First-principles data

Compound  Method  Total energy change from the initial state [eV]
Si: the Si(001) surface with 2 O and 4 H added, and 2 Si removed, structure af11b9  Ours   (PBEsol)  -0.17
HfO2: monoclinic HfO2 with 1 Ti and 2 H added, and 1 Hf removed, structure 2f249c  Ours   (PBEsol)  -0.16